Computed values

Within rev-vdW-DF2, Mo(NH)Br2 adsorbed on Mo/N-terminated β-Mo2N(001) (remark: some starts fell apart, so it may be short-lived) is found to have a closest Mo(ads)–N(surf) contact of 1.98 Å, a shortest adsorbate-surface Mo-Mo bond length of 2.60 Å, a closest Br(ads)–Mo(surf) contact of 2.69 Å, a closest N(ads)–Mo(surf) contact of 2.14 Å, an adsorbate Mo–Br bond length of 2.57 Å and an adsorbate Mo–N bond length of 2.02 Å.